First-principles data

At the mBEEF level, AuAlSe2 (I-42d) shows a volume of 24 Å³ per atom. According to PET-MAD-S 1.6 (machine-learned potential), trigonal NaFeAlH6 (sodium iron aluminum hydride) (P312) (+0.75% biaxial strain in the (0001) plane) has a volume of 9 Å³ per atom. At the r2SCAN level, Fe3PdNi12 (P4/mmm) shows a density of states within about 0.4 eV of the Fermi level of 0.735 states/eV per atom, a spin polarisation near the Fermi level of -59.87 %, a shear modulus (Hill average) of 98.92 GPa, a Young's modulus (Hill average) of 256.2 GPa, an elastic constant C11 of 289.5 GPa and an elastic constant C12 of 172.5 GPa. At the PET-MAD-S 1.6 (machine-learned potential) level, triclinic PdGaBr6 (palladium gallium bromide) (P-1) (remark: doubtful) shows a bulk modulus of 31 GPa. At the MACE-MPA-0 (machine-learned potential) level, cubic ZrRuCoGe (zirconium ruthenium cobalt germanide) (F-43m) shows a volume of 15 Å³ per atom. According to r2SCAN, tetragonal K2TaNbO6 (potassium tantalum niobium oxide) (P4/mmm) (remark: without LO-TO splitting) has a highest zone-center phonon frequency of 827 cm⁻¹. At the WC level, cubic SnC2N4 (Pn-3m) shows a volume of 29 Å³ per atom. At the OFR2 level, Zr2S (P63/mmc) shows a volume of 20 Å³ per atom.